Calculated properties

According to r2SCAN shifted to the HSE06 gap, Y3AgO6 in P-1 has a refractive index at long wavelengths of 2.21, an electronic permittivity of 4.87, a refractive index at 589 nm of 2.36, a birefringence at long wavelengths of 0.442, a birefringence at 589 nm of 0.611 and an onset of direct absorption at 1 per μm of 2.68 eV.
According to r2SCAN shifted to the HSE06 gap, Tl3Mg2US6 in #12 has a refractive index at long wavelengths of 2.64, an electronic permittivity of 6.95, a refractive index at 589 nm of 2.86, a birefringence at long wavelengths of 0.149, a birefringence at 589 nm of 0.186 and an onset of direct absorption at 1 per μm of 2.74 eV.
At the r2SCAN shifted to the HSE06 gap level, SrMgB2O5 in P21/c shows a refractive index at long wavelengths of 1.64, an electronic permittivity of 2.70, a refractive index at 589 nm of 1.66, a birefringence at long wavelengths of 0.059, a birefringence at 589 nm of 0.061 and a Abbe number of 71.
According to r2SCAN+rVV10 shifted to the HSE06 gap, TlPuSn2Br8 in #10 has a refractive index at long wavelengths of 2.04, an electronic permittivity of 4.15, a refractive index at 589 nm of 2.11, a birefringence at long wavelengths of 0.043, a birefringence at 589 nm of 0.053 and an onset of direct absorption at 1 per μm of 3.36 eV.